HSE predicts that BeZn3Se4 (No. 121) has a minimum optical phonon frequency ω_min at the Γ point (imaginary modes negative) of 81.03 cm-1.
GGA-PBEsol predicts that RbNa2CuO2 (No. 107) has a minimum optical phonon frequency ω_min at the Γ point (imaginary modes negative) of 68.04 cm-1, a relative permittivity εr (electronic contribution, averaged over directions) of 3.498, a κl,avg (300 K) of 1.351 W/m·K, a lattice contribution to the thermal conductivity normal to the c axis at 300 K of 1.552 W/m·K, a lattice contribution to the c-axis thermal conductivity at 300 K of 0.951 W/m·K and a direction-averaged lattice contribution to the thermal conductivity at 300 K with every element isotopically pure of 1.353 W/m·K.
r²SCAN predicts that SrMg3SnN4 (No. 8) (ε_biax = +0.75% in the (001) plane) has a minimum optical phonon frequency ω_min at the Γ point (imaginary modes negative) of 61.27 cm-1.
PET-MAD-S 1.6 (machine-learned potential) predicts that VCuAl2 (P4/mmm) has a minimum optical phonon frequency ω_min at the Γ point (imaginary modes negative) of 189.7 cm-1.